r2SCAN+rVV10 run on Mg₃CdTe₄ in P4̄3m, P_Te, atomically ordered alloy finished: Q_Bader(P), q = +1 = -1.46 e, Q_Bader(P), q = -1 = -1.88 e
r²SCAN run on orthorhombic Ta₃N₅, P_N, 8f Wyckoff site, 4 Ta neighbours, mean distance 2.12 Å finished: Q_Bader(P), q = +2 = 0.98 e